Computed values

CaZnO2 [Pna21]
functional: r²SCAN
static permittivity: 9